DFT results

Calculations on Zn4Er8Ba5O21 (I4/m) with r2SCAN yield a √⟨u²⟩ per Cartesian component for Ba at 298 K of 0.081 Å, a √⟨u²⟩ per Cartesian component for Er at 298 K of 0.062 Å, a √⟨u²⟩ per Cartesian component for Zn at 298 K of 0.072 Å and a √⟨u²⟩ per Cartesian component for O at 298 K of 0.082 Å.